Computed values

Compound & Symmetry & Case & Theory & Remark & Result \\
\hline
rhombohedral PtNi$_{2}$Cu$_{3}$ (0001) & R-3m & 18.8 Å film & r2SCAN & - & ⟨d$_{NN}$⟩ 2.533 Å; geometric slab thickness excluding atomic radii 16.75 Å; shortest nearest-neighbor distance 2.525 Å \\
rhombohedral Ge$_{2}$Te$_{3}$ (11-20) & R-3m & 8.1 Å film & r2SCAN & doubtful: this method may have relaxed the cell to another structure than the given one & theoretical energy gap 0.19 eV \\
Ta2NbC3 & P-3m1 & neutral C vacancy (site 3 of 3), 48-atom cell & optB88-vdW & - & density of states within about 0.4 eV of the Fermi energy 0.344 states/eV per atom \\
tetragonal BaCa$_{4}$Zn (110) & P4/mmm & 8.1 Å film & r2SCAN & - & ⟨d$_{NN}$⟩ 3.529 Å; geometric slab thickness excluding atomic radii 6.551 Å; shortest nearest-neighbor distance 3.063 Å \\
MgRh2Si & Cmcm & (001) surface, 17.5 Å film & HSE06 & - & theoretical energy gap 0.00 eV \\
tetragonal Sr$_{2}$Pd$_{4}$P$_{3}$ & I-4m2 & - & PBEsol & - & density of states within about 0.4 eV of the Fermi energy 0.440 states/eV per atom \\
triclinic Au$_{2}$GeBi$_{2}$ & P-1 & - & HLE17 & - & density of states within about 0.2 eV of the Fermi energy 0.424 states/eV per atom \\
orthorhombic Ga$_{2}$Al$_{2}$N$_{3}$P & Cmm2 & - & evGW@r²SCAN & - & theoretical energy gap 1.17 eV \\
rhombohedral BaAuZnIn & R3m & neutral In-site vacancy, 32-atom cell, from the pure elements & PBEsol & - & energy of formation 0.92 eV \\
tetragonal ScMnSi & P4/nmm & - & TM & - & magnetic moment per atom 0.70 Bohr magnetons per atom \\
trigonal BaAl$_{2}$Ti$_{2}$O$_{8}$ & P-3 & - & PBEsol & doubtful & harmonic average of the effective mass of holes over crystal directions 3.923 mₑ \\
orthorhombic Ru$_{2}$TaVO$_{8}$ & Imm2 & - & PBEsol & - & speed of sound (shear waves, polycrystal) 3.772 km s⁻¹; θ$_{D}$ from elastic constants 576.3 K \\
hexagonal Au$_{5}$Al & P-62m & - & EAM (force field) & - & volume 17.1 Å³/atom \\
tetragonal FeCoNi$_{8}$ & P4/m & - & r2SCAN & - & K$_{0}$ 215 GPa \\
monoclinic La$_{3}$Pd$_{3}$Ag$_{3}$Al$_{5}$Ga & P2 & far pair & PET-OMat-S (machine-learned potential) & - & pair interaction energy E$_{int}$ (negative values indicate attraction) -0.077 eV \\
tetragonal Cd$_{3}$Zn$_{2}$SeTe$_{4}$ & I-4m2 & - & LDA & doubtful: it includes the strain energy of another functional's geometry & E$_{f}$ -0.29 eV per atom \\
hexagonal Sc$_{6}$MnBi$_{2}$ & P-62m & - & SevenNet-l3i5 (machine-learned potential) & - & elastic stiffness constant C$_{44}$ 27.69 GPa; ν$_{H}$ 0.321 \\
hexagonal ScZnIn (11-20) & P6$_{3}$mc & 6.7 Å film & MACE-MPA-0 (machine-learned potential) & - & surface energy γ 1.06 J/m^2 \\
AgIn8 & I4/mmm & (100) surface, 9.8 Å film & HSE03 & - & theoretical energy gap 0.00 eV \\
monoclinic Pd$_{2}$Ge$_{2}$S$_{4}$TeSe & Cm & - & HSE06 & doubtful & harmonic average of the effective mass of holes over crystal directions 3.501 mₑ \\
AlIn2GaSe2S2 & Cm & - & SCAN+rVV10 & doubtful & electron band mass 0.35 mₑ \\
tetragonal AuAl & I4/mcm & Ni-on-Al substitution, 1 in 16 & PBEsol & - & substitutional energy 1.33 eV \\
trigonal lutetium trihydride & P-3c1 & - & HSE06 & - & theoretical energy gap between occupied and unoccupied states 0.032 eV \\
monoclinic Ag$_{8}$In$_{3}$ & C2/m & - & r2SCAN & - & unit-cell parameter a 9.365 Å; length of lattice vector b 4.189 Å; c 10.73 Å; D$_{calc}$ 9.864 g cm⁻³; ⟨d$_{NN}$⟩ 2.939 Å; interaxial angle β in the conventional cell 105.1 deg \\